Calculated properties

We ran TASK on missing O atom near the interface of amorphous HfO2 with amorphous In2O3 (0.6 Å into the amorphous In2O3 from interface 1) (remark: one site in one model; one charge is only metastable; the glass itself may hold the carrier; a lower structure may be missing; the same calculation in HSE06 missed its lab check) and found that its thermodynamic charge-state transition energy (+2/+1) measured from the valence band top of amorphous In2O3 is 2.03 eV.